Crystal; Space group; Functional; Result
Mn₅CuAl₆; Cmmm; r²SCAN; volume 14 Å³/atom
LiMnCrO₄; Imma; r²SCAN+U; "quadrupole coupling size (Mn) 23.6 MHz; highest NQR line (Mn) 6.66 MHz; field gradient Vzz (Cr) 2.47 ×10²¹ V/m²; field gradient's asymmetry (Cr) 0.54; quadrupole coupling size (Cr) 8.95 MHz; highest NQR line (Cr) 4.68 MHz"
Cs₆MgCl₈; Fm3̄m; r²SCAN + spin-orbit coupling; "valence spin splitting 0.00 meV; valence spin splitting coefficient α 0.00 eV Å; conduction spin splitting 0.00 meV; conduction spin splitting coefficient α 0.00 eV Å"
BaMgAgAs₂; I4̄m2; r²SCAN; theoretical band gap 0.0 eV